{"compound": "TiMnRh2", "space_group": "Fm-3m", "method": "DFT (r2SCAN)", "ΔEf [eV per atom]": -0.76}
{"compound": "C15 TaBe2", "method": "DFT (r2SCAN)", "ρ_calc [g/cm^3]": 9.59, "formation energy with respect to competing phases [meV per atom]": 30, "atomisation energy per atom [eV per atom]": 5.40, "DOS(EF) [per eV per atom]": 0.41, "observed": "density 8.95 g/cm³"}
{"compound": "In2SnTe2", "space_group": "R-3m", "method": "r2SCAN+rVV10", "calculated energy band gap [eV]": 0.00}
{"compound": "CrH", "space_group": "P63/mmc", "method": "DFT (r2SCAN)", "net magnetization [μB per atom]": 0.00}
{"compound": "Ra2BaTeS2", "space_group": "P-3m1", "method": "r2SCAN+rVV10", "ρ_calc [g/cm^3]": 5.69, "formation energy with respect to competing phases [meV per atom]": 36, "atomisation energy per atom [eV per atom]": 4.58}
{"compound": "Th4Ni3Pt", "space_group": "Pmc21", "method": "DFT (r2SCAN)", "net magnetization [μB per atom]": 0.00}
{"compound": "Hg3OCl2", "space_group": "Imma", "method": "r2SCAN+rVV10", "ρ_calc [g/cm^3]": 8.01, "formation energy with respect to competing phases [meV per atom]": 96, "atomisation energy per atom [eV per atom]": 1.83}
{"compound": "Tl4Ge3Te8", "space_group": "C2", "method": "hybrid DFT (HSE06)", "calculated energy band gap [eV]": 0.46}